DFT results

compound, method, "r(Ti-C), leaving ligand, reactant geometry [angstrom]", total Wiberg-Mayer bond order to the leaving ligand, relaxed force constant of the dissociating bond [N/m], "q_Bader(LG), reactant (LG = leaving group) [e]", ΔE_elec for dissociation into unrelaxed fragments [kJ mol⁻¹]
the gas-phase reaction Ti(vinyl)(OMe)3 → Ti(OMe)3 + vinyl, PBE0-D3(BJ), 2.075, 0.82, 203, -0.50, 325
gas-phase reaction Ti(CH2tBu)Cl3 → TiCl3 + CH2tBu, PBE0-D3(BJ), 2.022, 0.94, 194, -0.30, 259